At the DFT-PBEsol level, Y4Pt4Ga (space group C2/m) shows a wavenumber of the lowest-lying optical phonon at the Brillouin zone centre (negative if imaginary) of 59.55 cm⁻¹.
According to MACE-MPA-0 (machine-learned potential), tetragonal V₇Ni (space group I4/mmm) has a wavenumber of the lowest-lying optical phonon at the Brillouin zone centre (negative if imaginary) of 142.2 cm⁻¹.